First-principles data

formula & case & functional & remark & result \\
\hline
a-SiO2 with an OH site density of 4.1 sites/nm² & reaction [C4H12NSi]* + Ru(dmbd)(CO)3 → [C4H12NSi]Ru(dmbd)(CO)2* + CO (Ru(dmbd)(CO)3 = tricarbonyl(2,3-dimethylbutadiene)ruthenium) at a full inhibitor layer of bis(dimethylamino)dimethylsilane (bound by SiMe2(NMe2)2 + H* → SiC4H12N* + C2H7N; 2.1 per nm²), less one molecule per cell,, 1.45 nm² cell, gas at 10 Pa & transition-state theory on ωB97M-V//r2SCAN+rVV10 & not checked against measurements; a higher saddle may lie on the way; an unconfirmed saddle; one patch of a glass that a learned potential made; the reference layer relaxed to a lower form; the slab has a lower form; with estimated vibrations & log10 of the net turnover frequency in s⁻¹ at 150 °C, neglecting competing reactions -19.2; log10 of the net turnover frequency in s⁻¹ at 250 °C, neglecting competing reactions -16.2; log10 of the net turnover frequency in s⁻¹ at 350 °C, neglecting competing reactions -14.2 \\
a-Al2O3 with an OH site density of 7.2 sites/nm² & reaction [C2H5S2]* + MoO2Cl2 → Cl* + [C2H5S2]MoO2Cl at a full inhibitor layer of 1,2-ethanedithiol (bound by ethanedithiol + OH* → C2H5S2* + H2O; 2.7 per nm²), 1.11 nm² cell, gas at 10 Pa & transition-state theory on r2SCAN+rVV10 & not checked against measurements; an unconfirmed saddle; in the adsorbed product the ligand only bridges to the surface; one patch of a glass that a learned potential made; the separated products may be too high; the slab has a lower form; with estimated vibrations & log10 of the net turnover frequency in s⁻¹ at 250 °C, neglecting competing reactions 3.1; log10 of the net turnover frequency in s⁻¹ at 400 °C, neglecting competing reactions 2.1; log10 of the net turnover frequency in s⁻¹ at 550 °C, neglecting competing reactions 1.5 \\
bare Ru(10-10) surface & reaction aniline → NHPh* + H* (by N-H scission), 0.92 nm² cell, gas at 10 Pa & transition-state theory on rev-vdW-DF2//r2SCAN+rVV10 & this method missed its lab check on sticking probabilities; its electronic state is in doubt; r2SCAN+rVV10's magnetism here may be an artefact; with estimated vibrations & log10 of the net turnover frequency in s⁻¹ at 150 °C, neglecting competing reactions 4.0; log10 of the net turnover frequency in s⁻¹ at 250 °C, neglecting competing reactions 4.4; log10 of the net turnover frequency in s⁻¹ at 350 °C, neglecting competing reactions 4.3; log10 of the net turnover frequency in s⁻¹ at 450 °C, neglecting competing reactions 4.3 \\
amorphous Si3N4 with 4.3 NH2 and 4.3 NH per nm² & reaction [C5H7O2]* + Hf(OiPr)4 → OiPr* + [C5H7O2]Hf(OiPr)3 (Hf(OiPr)4 = tetraisopropoxohafnium) at a full inhibitor layer of acetylacetone (enol) (bound by Hacac + NH2* → C5H7O2* + NH3; 3.4 per nm²), 1.16 nm² cell, gas at 10 Pa & transition-state theory on rev-vdW-DF2//r2SCAN+rVV10 & not checked against measurements; crowded by its periodic images; from a constrained structure, not a true saddle; its edge-sharing tetrahedra may be unusually reactive; one patch of a glass that a learned potential made; the final products' energy is unknown; the slab has a lower form; with estimated vibrations & log10 of the net turnover frequency in s⁻¹ at 150 °C, neglecting competing reactions -60.5; log10 of the net turnover frequency in s⁻¹ at 250 °C, neglecting competing reactions -50.2; log10 of the net turnover frequency in s⁻¹ at 350 °C, neglecting competing reactions -43.1 \\
bare W(110) & reaction MoO2Cl2 → MoO2Cl* + Cl* at a full inhibitor layer of butylphosphonic acid (bound by BuPO3H2 → PC4H10O3* + ½ H2; 5.4 per nm²), less one molecule per cell,, 1.48 nm² cell, gas at 10 Pa & transition-state theory on optB88-vdW//r2SCAN+rVV10 & not checked against measurements; from a constrained structure, not a true saddle; other bonds change too; the adsorbed precursor is ionized, so this holds only at about one per cell; the inhibitors move aside, over an unknown barrier; the reference layer relaxed to a lower form; the top may be a constrained point on the way into the layer; with estimated vibrations & log10 of the net turnover frequency in s⁻¹ at 250 °C, neglecting competing reactions 2.7; log10 of the net turnover frequency in s⁻¹ at 400 °C, neglecting competing reactions 2.2; log10 of the net turnover frequency in s⁻¹ at 550 °C, neglecting competing reactions -0.5 \\
a-HfO2 with an OH site density of 6.7 sites/nm² & reaction O-[C5H13O2Si]* + Hf(OtBu)4 → O-Hf(OtBu)3* + [C5H13O2Si]OtBu* (Hf(OtBu)4 = tetrakis(tert-butoxo)hafnium) at a full inhibitor layer of trimethoxy(propyl)silane (bound by Si(nPr)(OMe)3 + H* → SiC5H13O2* + CH4O; 2.5 per nm²), 1.19 nm² cell, gas at 10 Pa & transition-state theory on HSE06-D3(BJ)//r2SCAN+rVV10 & not checked against measurements; a higher saddle may lie on the way; an unconfirmed saddle; crowded by its periodic images; one patch of a glass that a learned potential made; other bonds change too; the product can fall back, so it assumes a further step that takes 1 s; with estimated vibrations & log10 of the net turnover frequency in s⁻¹ at 150 °C, neglecting competing reactions -38.7; log10 of the net turnover frequency in s⁻¹ at 250 °C, neglecting competing reactions -35.3; log10 of the net turnover frequency in s⁻¹ at 350 °C, neglecting competing reactions -33.0 \\